First-principles data

[vdW-DF2] Ti(OiPr)4 adsorbed on Mo(110), with half a layer of O in threefold hollows (2×1), molecular adsorbate, areal density 0.55 nm⁻² (remark: at best metastable, as a reacted form is lower in r2SCAN+rVV10): shortest adsorbate–surface Ti–O distance = 2.17 angstrom
[r²SCAN+rVV10] adsorbed TiCl4 on hydroxylated alpha-Al2O3(0001), 15.3 bridging OH/nm², molecular adsorbate, areal density 0.73 nm⁻²: shortest adsorbate–surface Ti–O distance = 2.13 angstrom, length of the shortest O-H···Cl H-bond, measured from the surface H atom to the acceptor = 2.20 angstrom, largest-magnitude change in Ti-Cl bond length on adsorption (signed) = 0.325 angstrom